DFT results

Crystal  Symmetry  System  Functional  Remark  Result
BiI₂SbSe₂  #11  sheet, 1L  PBE+D3(BJ)  -  mean distance to the nearest neighbour 2.911 Å; height between the outermost atoms 7.265 Å; lattice constant a 4.171 Å; lattice constant b 12.12 Å
CuPSr  #194  (11-20) slab, 4.1-Å-thick slab  DFT (PBE)  -  mean distance to the nearest neighbour 2.476 Å; distance between the film's outermost nuclei 2.081 Å; shortest distance between two atoms 2.223 Å
C₂SiW  #186  (11-20) slab, 6.2-Å-thick slab  DFT (PBEsol)  -  mean distance to the nearest neighbour 1.868 Å; distance between the film's outermost nuclei 4.897 Å; shortest distance between two atoms 1.788 Å
rock-salt indium nitride  -  (0 0 1) slab, 20.9-Å-thick slab  DFT (PBEsol)  -  mean distance to the nearest neighbour 2.311 Å; distance between the film's outermost nuclei 18.54 Å; shortest distance between two atoms 2.297 Å
AlCu  #166  (11-20) slab, 7.0-Å-thick slab  DFT (PBE)  -  mean distance to the nearest neighbour 2.557 Å; distance between the film's outermost nuclei 5.640 Å; shortest distance between two atoms 2.493 Å
ordered InP₀.₅As₀.₅  -  (11-20) film, parent-cubic {110} orientation, thickness of about 10 Å, with replacement of the outermost indium by antimony  DFT (PBEsol)  -  mean distance to the nearest neighbour 2.669 Å; height between the outermost atoms 7.893 Å; distance from a replaced site to the nearest atom of the rest of the film 2.597 Å
VC  P-6m2  (11-20) surface, 8.4 Å film  DFT (PBEsol)  -  mean distance to the nearest neighbour 2.001 Å; distance between the film's outermost nuclei 6.765 Å; shortest distance between two atoms 1.887 Å
Mo₂Nb  #164  (10-10) slab, 5.3-Å-thick slab  DFT (PBEsol)  doubtful: the cells may differ in a second way, such as a distortion that only some of them made, so their differences needn't come from the stated change  mean distance to the nearest neighbour 2.518 Å; distance between the film's outermost nuclei 3.496 Å; shortest distance between two atoms 2.506 Å
ordered Mg₀.₅Zn₀.₅O  #160  (11-20) slab, 9.8-Å-thick slab  DFT (PBE)  -  mean distance to the nearest neighbour 1.945 Å; distance between the film's outermost nuclei 8.183 Å; shortest distance between two atoms 1.865 Å
CuAl2-type NiTa₂  -  (1 0 1) slab, 3.8-Å-thick slab  DFT (PBE)  -  mean distance to the nearest neighbour 2.520 Å; distance between the film's outermost nuclei 2.189 Å; shortest distance between two atoms 2.486 Å
4H-tin disulfide  -  sheet, layer count 2  PBE+D3(BJ)  -  mean distance to the nearest neighbour 2.584 Å; height between the outermost atoms 8.818 Å; mean spacing of the layers 5.853 Å
Co2NiSi6  P-3m1  (11-20) surface, 7.5 Å film  DFT-LDA  -  mean distance to the nearest neighbour 2.274 Å; distance between the film's outermost nuclei 5.729 Å; shortest distance between two atoms 2.241 Å
indium fluoride  #167  (11-20) slab, 10.8-Å-thick slab  DFT (PBEsol)  -  mean distance to the nearest neighbour 2.038 Å; distance between the film's outermost nuclei 10.97 Å; shortest distance between two atoms 1.927 Å
ordered Cd₀.₅Zn₀.₅Te  #156  (11-20) slab, 6.8-Å-thick slab  DFT (PBE)  -  mean distance to the nearest neighbour 2.695 Å; distance between the film's outermost nuclei 5.096 Å; shortest distance between two atoms 2.603 Å
BInP₂  #160  (11-20) slab, 3.6-Å-thick slab  DFT (PBEsol)  -  mean distance to the nearest neighbour 2.036 Å; distance between the film's outermost nuclei 2.687 Å; shortest distance between two atoms 1.864 Å
RuO2  P42/mnm  (100) surface, 8.9 Å film  DFT (PBEsol)  -  mean distance to the nearest neighbour 1.906 Å; distance between the film's outermost nuclei 8.607 Å; shortest distance between two atoms 1.882 Å
Ni₃Sn₄  #12  (1 1 0) slab, 11.4-Å-thick slab  DFT (r2SCAN)  -  mean distance to the nearest neighbour 2.544 Å; distance between the film's outermost nuclei 10.77 Å; shortest distance between two atoms 2.517 Å
orthorhombic NiGe  Pnma  (001) surface, 8.8 Å film  DFT (PBE)  -  mean distance to the nearest neighbour 2.367 Å; distance between the film's outermost nuclei 7.649 Å; shortest distance between two atoms 2.354 Å
IPZn₂  #156  (11-20) slab, 6.0-Å-thick slab  DFT (PBEsol)  -  mean distance to the nearest neighbour 2.357 Å; distance between the film's outermost nuclei 4.440 Å; shortest distance between two atoms 2.227 Å
GeSiW  -  (110) film, ~12 Å thick, outermost Ge replaced by Ta  DFT (PBE)  -  mean distance to the nearest neighbour 2.585 Å; height between the outermost atoms 9.858 Å; distance from a replaced site to the nearest atom of the rest of the film 2.640 Å
TiMo5  P4/mmm  (101) surface, 9.0 Å film  DFT (PBE)  -  mean distance to the nearest neighbour 2.623 Å; distance between the film's outermost nuclei 7.603 Å; shortest distance between two atoms 2.526 Å
AlB₂Fe₂ MAB phase  -  (1 0 0) slab, 4.3-Å-thick slab  DFT (PBEsol)  -  mean distance to the nearest neighbour 1.978 Å; distance between the film's outermost nuclei 2.944 Å; shortest distance between two atoms 1.748 Å
SrTaNO2  Pmc21  (010) surface, 17.2 Å film  DFT (PBEsol)  -  mean distance to the nearest neighbour 2.043 Å; distance between the film's outermost nuclei 16.32 Å; shortest distance between two atoms 1.787 Å
CInTi₂  #194  (11-20) slab, 6.2-Å-thick slab  DFT (PBEsol)  -  mean distance to the nearest neighbour 2.248 Å; distance between the film's outermost nuclei 4.530 Å; shortest distance between two atoms 1.978 Å
ordered Hf₀.₅Ti₀.₅O₂  #113  (1 0 0) slab, 7.1-Å-thick slab  DFT (PBE)  -  mean distance to the nearest neighbour 1.916 Å; distance between the film's outermost nuclei 6.771 Å; shortest distance between two atoms 1.812 Å
ordered PdTe₀.₅S₁.₅  -  sheet  DFT (PBE)  -  mean distance to the nearest neighbour 2.298 Å; height between the outermost atoms 1.703 Å; lattice constant a 5.605 Å; lattice constant b 5.750 Å; mean distance from S to its 3 nearest neighbours 2.320 Å
PdSSe  #29  (0 1 0) slab, 17.1-Å-thick slab  DFT (PBEsol)  -  mean distance to the nearest neighbour 2.269 Å; distance between the film's outermost nuclei 15.99 Å; shortest distance between two atoms 2.235 Å
wurtzite lithium chloride  -  (11-20) slab, 13.7-Å-thick slab  DFT (PBE)  -  mean distance to the nearest neighbour 2.350 Å; distance between the film's outermost nuclei 11.92 Å; shortest distance between two atoms 2.291 Å
MoReS₄  #59  sheet, 1L  PBE+D3(BJ)  -  mean distance to the nearest neighbour 2.389 Å; height between the outermost atoms 3.308 Å; lattice constant a 3.099 Å; lattice constant b 5.490 Å
alpha-arsenic telluride  #12  (1 0 0) slab, 7.0-Å-thick slab  DFT (PBE)  -  mean distance to the nearest neighbour 2.737 Å; distance between the film's outermost nuclei 6.104 Å; shortest distance between two atoms 2.656 Å
AsCo₂I  #187  (11-20) slab, 10.8-Å-thick slab  DFT (PBEsol)  -  mean distance to the nearest neighbour 2.386 Å; distance between the film's outermost nuclei 9.778 Å; shortest distance between two atoms 2.251 Å
ordered Hf₀.₂Zr₀.₈O₂  #87  (1 0 1) slab, 8.5-Å-thick slab  DFT (PBEsol)  -  mean distance to the nearest neighbour 2.028 Å; distance between the film's outermost nuclei 8.265 Å; shortest distance between two atoms 1.937 Å